Computed values

We ran r2SCAN+rVV10 on the band of the bend of HfH bonded to four O (one mode per cell) at the reacting site after the step O-Hf(OMe)3* → O-HfH(OMe)2* + H2C=O (earlier: Hf(OMe)4 monomer binds at O-H and loses OMe as MeOH) on α-cristobalite SiO$_{2}$(101) surface with 4.9 single silanol groups per nm² (in-plane cell area of 1.6 nm²) (remark: such values missed their lab check in r2SCAN+rVV10; the product may have lower forms) and found that its harmonic wavenumber is 645 cm-1 and its harmonic wavenumber with D in place of H is 454 cm-1.